DFT results

DFT-HSE06 predicts that Sr2CdMoO6 (C2/m) has a calculated least direct gap of 3.79 eV.
DFT-HSE06 gives As2Rb2Ti (Ibam) a calculated least direct gap of 0.92 eV.
DFT-r2SCAN predicts that PtSbP (Pca21) has a calculated least direct gap of 0.95 eV.
DFT-HSE06 predicts that BBeBiH2O5 (Cc) has a calculated least direct gap of 5.40 eV.